DFT results

| compound | space group | system | theory | remark | electronic DOS in a window of about ±0.4 eV centered on the Fermi energy [states/eV per atom] |
|---|---|---|---|---|---|
| HfN4Ti2Zr | R-3m, no. 166 | Nb at the Hf position, 1 in 4 | r2SCAN | - | 0.380 |
| NW2 | P6_3/mmc, no. 194 | S at the N position, 1 in 8 | r2SCAN | - | 0.527 |
| Ti2Ge | P4/nmm | neutral Ti interstitial, 24-atom cell | PBEsol | - | 0.896 |
| 4H-NbSe2 | P-6m2 | Bi substituting for Se (site 4 of 4), 1 in 24 | LDA | doubtful: the average over energy may be far from the value at the Fermi level itself, and can even change the other way | 0.750 |
| antiperovskite Cr3GaN | Pm-3m | P substituting for N, 1 in 8 | r²SCAN+rVV10 | - | 0.967 |
| Zr3SnSi | Cmmm | - | r2SCAN | - | 0.712 |
| Y5Ir2In4 | Pbam | neutral In vacancy (13-fold site), 44-atom cell | HSE06 | - | 0.454 |
| Ag5Al10Cd | Cm, no. 8 | close pair | PBEsol | - | 0.333 |